## YCo<sub>2</sub>GeSi [I4mm]
r²SCAN results
remark: metallic, and in good metals electrons carry most of the heat
bulk over shear modulus: 1.54
longitudinal sound speed: 6.37 km/s
transverse sound speed: 3.76 km/s
mean sound speed: 4.16 km/s
Debye temperature: 503 K
minimum lattice thermal conductivity: 1.3 W/(m K)